{"compound": "ordered BeCdSe0.5Te1.5", "space_group": "No. 38", "method": "r²SCAN", "density ρ [g/cm³]": 5.426, "mean distance to the closest neighbouring atom [Å]": 2.494, "unit cell dimension a [Å]": 4.158, "unit cell dimension b [Å]": 8.389, "cell parameter along the c axis [Å]": 12.37, "mean distance d_avg of the 4 nearest atoms from the Be site [Å]": 2.455}
{"compound": "WNb4", "space_group": "No. 12", "method": "HSE03", "electronic DOS in a window of about ±0.2 eV centered on the Fermi energy [states/eV per atom]": 1.006}
{"compound": "YAt3", "space_group": "No. 63", "method": "HSE06+D3(BJ)", "lowest zone-centre optic mode frequency (negative when imaginary) [1/cm]": 33.84}
{"compound": "Rb2InScS4", "space_group": "P-3m1", "method": "PET-MAD-S 1.6 (machine-learned potential)", "lowest zone-centre optic mode frequency (negative when imaginary) [1/cm]": 48.01}
{"compound": "ordered Ga0.75Al0.25P0.25Sb0.75", "space_group": "No. 38", "method": "TASK", "theoretical minimum direct band gap [eV]": 0.329}
{"compound": "ScAlIn", "space_group": "F-43m", "method": "optB88-vdW", "electronic DOS in a window of about ±0.2 eV centered on the Fermi energy [states/eV per atom]": 0.730, "avg. Fermi velocity v_F [10⁵ m/s]": 3.901}
{"compound": "ordered Mg0.5Zn0.5O", "space_group": "No. 141", "system": "-0.75% equibiaxial strain in (001)", "method": "GGA-PBEsol", "strain energy E_s [meV/atom]": 1.154, "average of the two in-plane principal stresses (tension taken as positive) [GPa]": -2.106}
{"compound": "GaAl2P2As", "space_group": "No. 156", "system": "+1.5% equibiaxial strain in (0001)", "method": "GLLB-SC", "theoretical E_g [eV]": 2.36}
{"compound": "Sr3Ti2SnO9", "space_group": "No. 164", "system": "ε = -3.6% along [11-20], all other strain components zero", "method": "r²SCAN", "mean distance to the closest neighbouring atom [Å]": 2.083, "minimum distance from O to its nearest neighbors [Å]": 1.906, "maximum distance from O to its first-shell neighbors [Å]": 2.026}
{"compound": "Ba2HgAuAs2", "space_group": "No. 187", "method": "GGA-PBEsol", "electronic DOS in a window of about ±0.2 eV centered on the Fermi energy [states/eV per atom]": 0.686, "G_VRH [GPa]": 18.42, "Young's modulus (Voigt–Reuss–Hill average) [GPa]": 49.15, "single-crystal elastic constant C11 [GPa]": 78.68, "single-crystal elastic constant C12 [GPa]": 46.96, "single-crystal elastic constant C13 [GPa]": 37.13}
{"compound": "K2SrIn", "space_group": "No. 123", "method": "r²SCAN", "density ρ [g/cm³]": 2.286, "mean distance to the closest neighbouring atom [Å]": 3.823, "unit cell dimension a [Å]": 4.187, "cell parameter along the c axis [Å]": 11.63, "mean distance d_avg of the 13 nearest atoms from the K site [Å]": 4.202}
{"compound": "Rb2Pd3Se4", "space_group": "No. 69", "method": "HSE", "density ρ [g/cm³]": 5.288, "mean distance to the closest neighbouring atom [Å]": 2.736, "unit cell dimension a [Å]": 6.513, "unit cell dimension b [Å]": 11.04, "cell parameter along the c axis [Å]": 14.07, "mean distance d_avg of the 17 nearest atoms from the Rb site [Å]": 3.890}